Al₃Zr [I4/mmm], unsupported Ø 0.48 nm nanowire with [110] axial orientation, made, D0_23, 6-atom axial repeat (Al₄Zr₂) by RPBE on rescaled r2SCAN geometries (remark: not checked against measurements) => E − E_bulk per atom (0 K, μ of excess atoms set to that of metallic Zr) 1.493 eV per atom, surface energy per nominal area at 0 K (excess atoms referenced to Zr metal) 1.64 J m⁻²